Calculated properties

| Formula | Case | Theory | Remark | C_Q(¹⁷O) [MHz] |
|---|---|---|---|---|
| low-density a-InGaZnO4 model with ρ = 5.53 g·cm⁻³ | O atom (bonded to 3 In; 3.48 Å from the defect) at interstitial H (charge -1; as a hydroxyl; nearest metals In at 2.6 Å, Ga at 2.6 Å, Ga at 3.1 Å, In at 3.3 Å and Ga at 3.4 Å) | HSE06 on r2SCAN geometries | such values missed their lab check; a learned potential made the glass; metals trap two of the electrons, and in HSE06 such forms are almost never as stable as charge +1 | 3.28 |